Simulation summary

Ba2AcNpO6 (P21/c) was studied in DFT (r2SCAN), where its density-of-states mass of conduction electrons equals 20 mₑ, its effective density of states for electrons at T = 300 K equals 2.3e+21 per cm³, its energy of the next same-spin conduction band above the lowest conduction band equals 0.00 eV, its effective mass of holes equals 20 mₑ, its m_dh* equals 10 mₑ and its effective density of states at the valence band edge at 300 K equals 8.4e+20 per cm³.
Ba4Au3Ge (Pmm2) was studied in DFT (r2SCAN), where its reflectivity at 450 nm equals 34 %, its reflectivity at 550 nm equals 40 %, its reflectivity at 633 nm equals 46 % and its reflectivity at 650 nm equals 46 %.
Within DFT (r2SCAN), LaMg6Ge2 (P4/mmm) (remark: metallic, and in good metals electrons carry most of the heat) is found to have a bulk/shear modulus ratio of 1.46, a longitudinal wave velocity of 5.32 km/s, a shear-wave speed c_s of 3.18 km/s, a mean acoustic wave velocity of 3.52 km/s, a Debye temperature (Θ_D) of 372 K and a κ_min of 0.82 W/m-K.
LaY3Mg (C2/m) was studied in DFT (r2SCAN), where its Bader partial charge averaged over La sites equals 0.30 e, its Bader partial charge averaged over Y sites equals 0.22 e and its Bader partial charge averaged over Mg sites equals -0.94 e.